- Co6PtPd (P4/mmm), +1.2% uniaxial deformation along [110]: r²SCAN-L magnetization M 1.42 Bohr magnetons per atom